Simulation summary

clean IrO₂(110), etch step CF4(g) → CF3 (on 1 Ir and 1 O) + F (on 1 Ir) (CF4 breaking its C-F bond), 1.20 nm² cell / r2SCAN+rVV10 (remark: a structure isn't fully relaxed) / F-C separation at the saddle point (bond broken in the reaction): 2.24 Å / minimum possible magnitude of the TS imaginary frequency: 176 cm⁻¹
bare tetragonal SrTiO3(001), SrO-ended, etch step CH3F(g) → CH3 (on 1 O) + F (on 2 Sr) (CH3F breaking its C-F bond), 1.21 nm² cell / r2SCAN+rVV10 / F-C separation at the saddle point (bond broken in the reaction): 1.87 Å / minimum possible magnitude of the TS imaginary frequency: 591 cm⁻¹
bare Ti(0001), etch step CF4(g) → CF3 (on 3 Ti) + F (on 3 Ti) (CF4 breaking its C-F bond), 1.19 nm² cell / r2SCAN+rVV10 (remark: r2SCAN+rVV10's magnetism here may be an artefact) / F-C separation at the saddle point (bond broken in the reaction): 1.66 Å / minimum possible magnitude of the TS imaginary frequency: 666 cm⁻¹
bare TiO₂ anatase (101), etch step CHF3(g) → CHF2 (on 1 O and 1 Ti) + F (on 1 Ti) (CHF3 breaking its C-F bond), 1.16 nm² cell / r2SCAN+rVV10 / F-C separation at the saddle point (bond broken in the reaction): 2.11 Å / minimum possible magnitude of the TS imaginary frequency: 321 cm⁻¹
a-HfO₂ surface, no adsorbates, etch step CHF3(g) → CF2 (near the surface, with no covalent bond to it) + F (on 1 Hf) + H (on 1 O) (CHF3 breaking its C-F bond), 1.19 nm² cell / r2SCAN+rVV10 (remark: one patch of a glass that a learned potential made) / F-C separation at the saddle point (bond broken in the reaction): 1.89 Å / minimum possible magnitude of the TS imaginary frequency: 663 cm⁻¹
clean NiAl(110), etch step CH3F(g) → CH3 (on 1 Al and 2 Ni) + F (on 1 Al) (CH3F breaking its C-F bond), 0.92 nm² cell / r2SCAN+rVV10 / F-C separation at the saddle point (bond broken in the reaction): 1.93 Å / minimum possible magnitude of the TS imaginary frequency: 526 cm⁻¹